Calculated properties

According to DFT-r2SCAN, Pt on Si's site next to interstitial C in diamond cubic Si (space group Fd-3m) (net spin 0 μB at charge 0 and 1 μB at charge -1, in a metastable form at charge 0) (remark: the same atoms are lower as another defect) has a configuration-coordinate difference ΔQ between the q = 0 and q = -1 equilibrium geometries of 3.28 amu^½ Å and a ΔR_max between charge states 0 and -1 of 0.19 angstrom.
According to PBE0-D3(BJ)/SMD//B3LYP-D4, the aqueous cleavage of the Si-N bond of Si(NH2)2(OH)-N(SiH3)2 (a cluster model of silicon nitride) by F⁻ with NH4⁺ (3 further explicit waters, etchant at 1 mol/L, its parts already together, associative path) (remark: this method missed its lab check; the change with temperature is unreliable; probably overstates the barrier, as another protonated group would leave first; ωB97M-V's Si-N barriers are far below those from measured etch rates) has a common logarithm of the transition-state theory (TST) rate per bond per second with 1 molar pre-associated etchant at 80 °C of 2.6.
According to r²SCAN+rVV10, a shorted capacitor of wurtzite Al0.67Sc0.33N (0001) on Al(111) and under Ru(0001) (8 cation planes thick, ordered alloy with zigzag chains of the rarer cation, fcc Al and hcp Ru strained to fit the film, abrupt single-domain model, polarized away from the top interface, at the interface that the polarization points toward) (remark: not checked against measurements) has an area-normalized count of contacts between Al in the film and Al in the electrode of 3.6 per nm², a shortest interatomic distance between aluminum in the film and aluminum in the electrode of 2.75 angstrom, a mean interfacial contact distance d(Al–Al) between film and electrode of 2.75 angstrom, an areal density of Sc(film)–Al(electrode) contacts of 10.9 per nm², a minimum d(Sc–Al) across the interface (film Sc, electrode Al) of 3.12 angstrom and an average Sc(film)–Al(electrode) contact distance of 3.12 angstrom.
According to HSE06 ΔSCF on r²SCAN geometries, the (Ti_Si + V_C) complex in 4H-SiC (space group P63mc, No. 186) (4H polytype, charge +2, on the C site with 4 Si at 1.88 to 1.90 Å and the Si site with 4 C at 1.88 to 1.89 Å, atom: Ti with 3 C at 1.99 to 2.04 Å, part of the defect) (remark: such values missed their lab check, which had only other elements) has a Ti 2p XPS chemical shift vs. Ti on the Si site (q = 0) of 1.43 eV.